[r2SCAN molecular dynamics] (111)-oriented Si slab terminated with one H per top atom and then given 7.8 Cl-for-H substitutions per nm², recoil ejection of SiCl from the surface, kick along the outward normal to the group SiCl as a whole, which has 3 Si-Si bonds to the surface and whose Si lies 2.06 Å below the highest atom, 1.15 nm² cell at 0 K, one trajectory after a recoil of 8.435 eV: greatest force pulling the SiCl back = 4.54 eV/Å, rise of the SiCl at the greatest force = 1.09 Å, angle of its flight from the normal (as the SiCl comes clear) = 3 degrees, kinetic energy of its lateral motion (as the SiCl comes clear) = 0.00 eV, kinetic energy of its rotation and vibration (as the SiCl comes clear) = 0.59 eV, kinetic energy of the slab (as the SiCl comes clear) = 0.97 eV